First-principles data

iron dioxide (No. 46)
functional: DFT-r2SCAN
theoretical density: 2.59 g/cm³
cohesive energy: 4.58 eV atom⁻¹

CeNi2 (No. 139)
functional: DFT-PBE
calculated band gap: 0.00 eV
measured: CeNi2 (Laves, Fd-3m): band gap = 0 eV (a metal, no gap)

Cl13Na7Zn3 (No. 173)
functional: DFT-r2SCAN
static dielectric constant: 6.3

IrLi4PdPt2 (No. 187)
functional: r2SCAN+rVV10
theoretical density: 11.15 g/cm³
energy above the convex hull of competing phases: 16 meV per atom
cohesive energy: 4.28 eV atom⁻¹
density of states at the Fermi level: 0.39 per eV per atom

Ca3GeS2Se2 (No. 8)
functional: DFT-r2SCAN
E_f: -1.83 eV atom⁻¹

As2Be2Ca (No. 164), temperature: 300, grain: 50
functional: Boltzmann equation in PET-MAD, on a structure that the potential relaxed and DFT didn't
coherence fraction κC/κL at 300 K (MLIP, BTE): 1 %
MLIP-BTE ratio of four-phonon to total scattering for heat-conducting modes at T = 300 K: 15 %
mean free path above which phonons carry half of the heat at 300 K (Boltzmann transport, machine-learned potential): 46.5 nm
κl,avg (grain size 50 nm, 300 K, MLIP-BTE): 11.6 W/(m K)

Al2S4Te (No. 87)
functional: an optimally tuned hybrid (PBE-based)
tuned short-range Hartree–Fock exchange fraction: 31.4 %
spread Ω of the Wannier function used in the optimal tuning: 2.57 Å²

BiCaIO2 (No. 63)
functional: DFT-HSE06
static dielectric constant: 16.9